At the PET-OMAD-S (machine-learned potential) level, the (001) face of SnRh$_{8}$ [I4/mmm, no. 139] (7.7 Å film) shows an E$_{surf}$ of 2.3 J/m².

According to r2SCAN+D3(BJ), the (100) face of ScGeTaO$_{6}$ [P4$_{2}$nm, no. 102] (4.6 Å film) has a computed direct band gap of 4.239 eV.

At the SevenNet-0 (machine-learned potential) level, ordered Mg$_{0.5}$Zn$_{0.5}$O [P3m1, no. 156] shows a volume per atom of 12 A^3/atom.

At the HSE06 level, the neutral V$_{K}$ defect (9-fold site) in TaK$_{7}$As$_{4}$ [Pmn2$_{1}$, no. 31] (24-atom cell) shows a net magnetic moment of the simulation cell (spin only) of 1 μB and a largest local magnetic moment (spin contribution) of 0.178 μB.

At the r2SCAN+rVV10 level, the (001) face of NbTiCN [C2/m, no. 12] (15.5 Å film) shows an E$_{surf}$ of 2.2 J/m².

At the PET-OMat-S (machine-learned potential) level, Cu$_{3}$Pt$_{3}$Ti$_{2}$ [R32, no. 155] shows a B$_{0}$ of 162 GPa.

At the HSE06 level, the (110) face of Cu$_{2}$HfSc$_{3}$ [P4/mmm, no. 123] (6.8 Å film) shows a work function φ of 3.3 eV.

At the HSE06 level, the As$_{Ga}$ defect in GaTa$_{2}$C MAX phase [P6$_{3}$/mmc, no. 194] (1 in 8) shows a density of states N(E) averaged over approximately E$_{F}$ ± 0.4 eV of 0.316 states/eV per atom.

At the r2SCAN+D3(BJ) level, an atomically thin sheet of Hf$_{3}$S$_{2}$SeTe$_{3}$ [Cm, no. 8] (1 layer) shows an enthalpy of formation of -1.3 eV atom⁻¹.

At the PBE0-1/3 level, the Hg$_{Ag}$ defect in AgNaC$_{2}$N$_{2}$ [R$\bar{3}$m, no. 166] (1 in 4) (remark: doubtful: the k-mesh, or the interpolation on it, may be too coarse) shows a computed max. energy gap near E$_{F}$ of 3.217 eV, a net magnetic moment of the simulation cell (spin only) of 0.000 μB and a largest local magnetic moment (spin contribution) of 0.000 μB.

At the OFR2 level, the neutral Pd$_{Au}$ defect (site 2 of 2) in Ag$_{5}$Au$_{4}$Pd [P4/mmm, no. 123] (40-atom cell) shows a density of states N(E) averaged over approximately E$_{F}$ ± 0.4 eV of 0.329 states/eV per atom.

At the PBEsol level, a neutral Pt vacancy in Zr2PtPd5 [Pbam] (32-atom cell) shows a density of states N(E) averaged over approximately E$_{F}$ ± 0.4 eV of 0.475 states/eV per atom.

At the SOGGA level, a thin (001)-oriented layer of Cu$_{2}$NiTi (about 10 Å thick ({001} on the underlying tetragonal axes), with Co for the outermost Cu) shows a work function φ of 4.3 eV.

According to r2SCAN+rVV10, the neutral La$_{Ni}$ defect (site 1 of 5) in Ni$_{10}$ScLa [Pmmm, no. 47] (24-atom cell, from the pure elements) (remark: doubtful: it includes the strain energy of another functional's geometry) has an energy of formation of 1.7 eV.

According to r2SCAN, CdGa5Al5O16 [Cm] has an a-axis length of 10.09 angstrom, a lattice constant b of 5.836 angstrom and a cell length c of 9.855 angstrom.

According to r2SCAN+SOC, the (100) face of Au$_{4}$Pd$_{3}$Y [Immm, no. 71] (9.9 Å film) has an E$_{surf}$ of 1.4 J/m².

According to r2SCAN, VBa$_{3}$O$_{5}$ [I4/mcm, no. 140] (remark: doubtful) has a computed max. energy gap near E$_{F}$ of 1.840 eV.

At the BLYP level, the (11-20) surface of PdAg [P-6m2] (7.0 Å film) shows a work function φ of 4.2 eV.

According to HSE06, NiFr$_{2}$Cl$_{6}$ [Fm$\bar{3}$m, no. 225] has an enthalpy of formation of -1.3 eV atom⁻¹.

According to PBEsol, Ga$_{4}$C$_{3}$ [C2/m, no. 12] (remark: doubtful: two programs disagree under PBEsol) has a volume per atom of 12 A^3/atom.

At the BEEF-vdW level, the (10-11) surface of Pt2CuIn4 [R-3m] (7.4 Å film) shows a work function φ of 4.3 eV.

According to MACE-MPA-0 (machine-learned potential), Co$_{3}$MnB$_{2}$ [Fmm2, no. 42] has a volume per atom of 9 A^3/atom.

At the HSE06 level, the (0001) face of lutetium sesquioxide (Lu$_{2}$O$_{3}$) [R$\bar{3}$c, no. 167] (9.8 Å film) shows a mean NN distance of 2.121 angstrom, a z$_{max}$ − z$_{min}$ of the slab's atomic positions of 8.560 angstrom and a min. internuclear distance of 2.018 angstrom.

At the HSE06 level, the F$_{O}$ defect (site 2 of 3) in Cu$_{2}$Sr$_{3}$O$_{5}$ [Immm, no. 71] (1 in 25) (remark: doubtful: it includes the strain energy of another functional's geometry) shows a ΔE$_{sub}$ of -2.2 eV.

At the r2SCAN level, B2 ruthenium monoaluminide [Pm$\bar{3}$m, no. 221] shows a density of states N(E) averaged over approximately E$_{F}$ ± 0.4 eV of 0.715 states/eV per atom.

According to LDA, PtRuTa$_{2}$ [I4/mmm, no. 139] has a density of states N(E) averaged over approximately E$_{F}$ ± 0.4 eV of 0.741 states/eV per atom.

At the PET-OMat-S (machine-learned potential) level, the (100) surface of MgScHf [P4/nmm] (6.3 Å film) shows an E$_{surf}$ of 1.2 J/m².

According to PBEsol, the (100) face of Sn$_{2}$Au$_{2}$Sr [P4/nmm, no. 129] (4.6 Å film) (remark: doubtful) has a density of states N(E) averaged over approximately E$_{F}$ ± 0.2 eV of 0.565 states/eV per atom.

According to r2SCAN, the Te$_{I}$ defect in BaH$_{4}$O$_{2}$I$_{2}$ [C2/c, no. 15] (1 in 8) has a net magnetic moment of the simulation cell (spin only) of 1 μB and a largest local magnetic moment (spin contribution) of 0.430 μB.

At the PBEsol level, the I$_{Se}$ defect (5-fold site) in ZrKSe$_{2}$F [P2$_{1}$/m, no. 11] (1 in 16) shows a ΔE$_{sub}$ of 0.0 eV.

According to PBEsol, a neutral Ni vacancy in NbNi2Sn [Fm-3m] (32-atom cell) has a density of states N(E) averaged over approximately E$_{F}$ ± 0.4 eV of 0.700 states/eV per atom.

According to HSE06, the (110) face of CsPSSe$_{2}$ [Immm, no. 71] (17.0 Å film) has an E$_{surf}$ of 0.1 J/m².